{"formula": "As₂Se₃", "sg": "C2/m, #12", "xc": "r2SCAN+rVV10", "remark": "doubtful: it includes the strain energy of another functional's geometry", "energy of formation [eV per atom]": -0.11, "measured": "As2Se3 (rhomb): formation enthalpy = -102.5 kJ/mol (298 K)"}
{"formula": "marcasite-type RuP₂", "case": "neutral phosphorus vacancy (V_P), supercell size: 24 atoms, chemical potential limit: Ru-rich", "xc": "r2SCAN", "defect formation energy [eV]": 2.46}
{"formula": "AlAs", "case": "neutral arsenic vacancy (V_As), 32-atom supercell", "xc": "r2SCAN0", "theoretical widest gap near the Fermi level [eV]": 1.942, "theoretical gap between filled and empty levels [eV]": 0.000, "measured": "undoped AlAs (zinc blende, F-43m): band gap = 2.15 eV (300 K, indirect)"}
{"formula": "ScTaPd₂Sn₂", "sg": "R3m, #160", "xc": "PBE", "remark": "doubtful", "hole mass (harmonic mean over directions) [m_e]": 0.803}
{"formula": "TiPdSi₂", "sg": "P2₁/m, #11", "case": "(0 1 0) surface, 7.1 Å thick layer", "xc": "PBE", "mean distance to the nearest neighbour [Å]": 2.435, "distance between the film's outermost nuclei [Å]": 5.652, "shortest distance between two atoms [Å]": 2.333}
{"formula": "CuFeOSe", "sg": "P3m1, #156", "xc": "PBE", "remark": "not the ground state; without LO-TO splitting", "top optical phonon [cm⁻¹]": 393}
{"formula": "Ge₅Si₇", "sg": "R3, #146", "case": "neutral silicon vacancy (V_Si) (next to 1 Ge and 3 Si), 24-atom supercell", "xc": "LDA", "remark": "doubtful: the moment doesn't fit the electron count, so bands are partly filled on this k-mesh", "theoretical gap between filled and empty levels [eV]": 0.000}
{"formula": "BaSrHfTiO₆", "sg": "I4̄, #82", "case": "tantalum substituting for titanium (Ta_Ti), 1 out of 4", "xc": "PBEsol", "substitution energy [eV]": 0.94}